With MN15-L, we obtain for ZnAlPSe (R3m) a hole mass (harmonic mean over directions) of 0.379 m_e.
With HSE06+D3(BJ), we obtain for CN2OS2 (P212121) (remark: doubtful) a hole mass (harmonic mean over directions) of 5.838 m_e.
With PBEsol, we obtain for NaIF6 (R-3) a hole mass (harmonic mean over directions) of 2.934 m_e.
Calculations on Mg2PbGeP2As2 (C2) with LDA yield a hole mass (harmonic mean over directions) of 0.170 m_e and an energy of mixing from MgGePAs and MgPbPAs in the I212121 structure of 2.980 meV/atom.
Calculations on AgCa2GaSe4 (I-42m) with r2SCAN yield a hole mass (harmonic mean over directions) of 2.135 m_e.
Calculations on TiHf2S4Se2 (P-3m1) with vdW-DF-cx (remark: doubtful: the gap is so narrow that the bands may be inverted) yield a hole mass (harmonic mean over directions) of 0.293 m_e.
Calculations on ordered Ge0.5SiSn0.5PbC2 (P1) with PBEsol yield a hole mass (harmonic mean over directions) of 0.136 m_e, a shear modulus (Hill average) of 78.42 GPa, a Young's modulus (Hill average) of 193.3 GPa, a highest zone-centre vibration of the computed cell of 732.0 cm⁻¹, an energy of mixing from GeSi4C4Sn and GePb4C4Sn in the I-4 structure of 26.82 meV/atom and a Poisson's ratio (Hill average) of 0.233.
With BEEF-vdW, we obtain for HfTi2Pt4Bi4 (I-42m) a hole mass (harmonic mean over directions) of 0.688 m_e.
With r2SCAN, we obtain for LiNaMoSe4 (I-4) a hole mass (harmonic mean over directions) of 1.502 m_e.
With LDA, we obtain for YInO3 (R3c) a hole mass (harmonic mean over directions) of 1.953 m_e, a shear modulus (Hill average) of 58.87 GPa, a Young's modulus (Hill average) of 157.5 GPa, a highest zone-centre vibration of the computed cell of 594.8 cm⁻¹, a Poisson's ratio (Hill average) of 0.338 and a longitudinal speed of sound in a polycrystal of 6.156 km/s.
Calculations on Cs2Ag2HfSe2S2 (C2) with EV93 yield a hole mass (harmonic mean over directions) of 0.951 m_e.
Calculations on In2OTe2 (I41md) with HSE06 (remark: doubtful) yield a hole mass (harmonic mean over directions) of 0.280 m_e.
Calculations on ordered Cd0.75Mg0.25S0.25Te0.75 (P3m1) with LDA yield a hole mass (harmonic mean over directions) of 0.217 m_e.
With PBEsol, we obtain for NaMgHgSb (F-43m) (remark: doubtful: the gap is so narrow that the bands may be inverted) a hole mass (harmonic mean over directions) of 0.116 m_e.
With LDA, we obtain for KIBr2 (P63/mmc) a hole mass (harmonic mean over directions) of 1.500 m_e.
With rVV10, we obtain for TiP2O6F2 (P-3) (remark: doubtful: two programs disagree under rVV10) a hole mass (harmonic mean over directions) of 3.563 m_e and a Poisson's ratio (Hill average) of 0.165.
With r2SCAN, we obtain for Ca2Zn2OSe2F2 (I4/mmm) (remark: doubtful) a hole mass (harmonic mean over directions) of 1.099 m_e.
Calculations on In3P2As (P-4m2) with AM05 (remark: doubtful: the gap is so narrow that the bands may be inverted) yield a hole mass (harmonic mean over directions) of 0.054 m_e.
With r2SCAN, we obtain for PbAg2SiSTe3 (Cm) a hole mass (harmonic mean over directions) of 0.436 m_e.
With AM05, we obtain for AuScTe2 (I-42d) a hole mass (harmonic mean over directions) of 0.982 m_e.
With r2SCAN+D3(BJ), we obtain for ordered In0.25Ga0.75Te0.75Se0.25 (P3m1) a hole mass (harmonic mean over directions) of 0.234 m_e.
Calculations on Ge2HfO4 (P42/mbc) with r2SCAN (remark: doubtful) yield a hole mass (harmonic mean over directions) of 1.851 m_e.
Calculations on Li2CdI4 (P-42m) with PBEsol yield a hole mass (harmonic mean over directions) of 0.739 m_e, a shear modulus (Hill average) of 5.06 GPa, a Young's modulus (Hill average) of 13.31 GPa, an elastic constant C11 of 15.59 GPa and an elastic constant C12 of 8.38 GPa.
With r2SCAN, we obtain for Ba2ZrMnO6 (Fm-3m) (remark: not the ground state; doubtful) a hole mass (harmonic mean over directions) of 1.229 m_e.